Crystal, Case, Method, Remark, Height of the zone-center valley above the bottom of the conduction band in the pure host [eV], Gamma-valley energy shift with respect to the CB edge due to doping [eV], E_c(0.81 ΓX) − E_CBM in the undoped host [eV], "Doped-minus-undoped energy of the conduction valley at fraction 0.81 along Γ–X, each referenced to its own band edge [eV]"
Ge (Fd-3m) with B on 0.463% of the Ge sites (2.0×10²⁰ cm⁻³), "periodic array of neutral dopants, at the undoped r2SCAN lattice, no spin-orbit coupling, conduction band edge taken at L", TASK on r2SCAN geometries, not checked against measurements, -0.077, -0.002, 0.439, 0.003
heavily doped Ge (Fd-3m) with B substituting for 1.56% of the host atoms (6.8×10²⁰ cm⁻³), "periodic neutral impurities, r2SCAN lattice of the undoped host, spin-orbit coupling neglected, conduction band minimum taken at the L point", TASK on r2SCAN geometries, not checked against measurements, -0.077, -0.004, 0.439, 0.012